Calculated properties

amorphous Ga-Zn oxide (Ga:Zn = 2:1), Ga atom (bonded to 4 O; 3.65 Å from the defect) at interstitial H (charge +1; as a hydroxyl; nearest metals Ga at 2.4 Å, Zn at 2.5 Å, Zn at 2.6 Å, Ga at 2.8 Å and Ga at 3.1 Å); HSE06 on r²SCAN geometries (remark: such values missed their lab check; a learned potential made the glass); quadrupole coupling C_Q of ⁷¹Ga: -16.9 MHz
N adsorbed on Si/Ti-terminated Ti₅Si₃(0001), 2.1 N atoms/nm², most stable site; rev-vdW-DF2; largest displacement of a host atom: 0.21 Å; strain energy of the host lattice: 0.42 eV
reaction of HF with MoO₂(OH)–OMoO₂OH (model compound for MoO₃) that cleaves the Mo–O linkage in aqueous solution, 2 further explicit waters, etchant at 1 mol/L, a path on which the metal first binds the new group; LC-ωPBE-D3(BJ)/SMD//B3LYP-D4 (remark: this method missed its lab check; the change with temperature is unreliable; the metal has fewer neighbors than in many solids, so may react far more easily than its film; the metal may hold too few waters; ωB97M-V's barriers on metals are below measured ones; forms with a further bridge, which can be much lower, were left out); log10 of the Eyring rate per bond in s⁻¹ (80 °C, 1 mol/L of etchant): 5.9
cyclo[C(CH2O)CHCHCHCH] adsorbed on Rh(100); rev-vdW-DF2; net Bader charge on the adsorbate: -0.63 e; work function change on adsorption (one adsorbate per 1.16 nm²): -0.85 eV; highest harmonic wavenumber of the adsorbate: 3054 cm-1
amorphous GaZnO_x (Ga/Zn = 1/1), Zn atom (bonded to 4 O; to 3 O without the defect; 2.59 Å from the defect) at interstitial H (charge +1; as a hydroxyl; nearest metals Ga at 2.4 Å, Ga at 2.4 Å, Zn at 2.5 Å, Zn at 2.6 Å and Zn at 2.9 Å); DFT (r2SCAN) (remark: not checked against measurements; a learned potential made the glass; without the cell's charged background, about 0.2 eV higher per unit of positive charge; with the core hole its sign may differ); initial-state Zn 1s binding-energy shift (relative to its element's mean in the defect-free film): 0.58 eV; initial-state Zn 1s binding-energy shift (relative to the same atom without the defect): -0.05 eV
amorphous InZnO_x (In/Zn = 1/3), O atom (of a hydroxyl; neighbours Zn at 2.09 Å (which has 4 O), In at 2.19 Å (6 O), In at 2.34 Å (6 O); H at 0.986 Å; 0.99 Å from the defect) at interstitial H (charge +1; as a hydroxyl; nearest metals Zn at 2.4 Å, Zn at 2.4 Å, Zn at 2.6 Å, In at 2.6 Å and In at 2.9 Å); LAK ΔSCF on r²SCAN geometries (remark: a learned potential made the glass; without the cell's charged background, about 0.2 eV higher per unit of positive charge); core-level O 1s binding-energy shift (relative to its element's mean in the defect-free film): 2.02 eV
surface dissociation step CH₂CHCC* + * → CHCHCC* + H* on Al/Ru-terminated RuAl(110); optB88-vdW//rev-vdW-DF2 (remark: the same calculation in rev-vdW-DF2 missed its lab check); activation barrier from the adsorbed reactant: 0.25 eV
wurtzite GaN (P63mc), Ge on Ga's site next to Mn on Ga's site, in its lowest form at each charge; DD-r²SCAN (remark: the pair may not be bound; not checked against measurements); lowest principal value of the elastic dipole (positive if it expands the crystal) (charge +2, Fermi level at the valence band top): -6.8 eV; middle principal value of the elastic dipole (positive if it expands the crystal) (charge +2, Fermi level at the valence band top): -0.1 eV; highest principal value of the elastic dipole (positive if it expands the crystal) (charge +2, Fermi level at the valence band top): 6.5 eV